[r²SCAN+rVV10] oxygen monofluoride [C2]: cell volume per atom = 13.6 Å^3/atom
[PBEsol] BaNb₅O₉Ta₂ [P4/mmm]: modulus of elasticity in shear = 138 GPa, Young's modulus = 345 GPa
[r²SCAN] B₄CaN₂OSc₄ [P3m1]: modulus of elasticity in shear = 157 GPa, Young's modulus = 367 GPa
[HSE06] Be2Al3BS8 [P-4]: theoretical minimum direct band gap = 3.97 eV, density = 2.41 g cm⁻³, formation energy with respect to competing phases = 27 meV per atom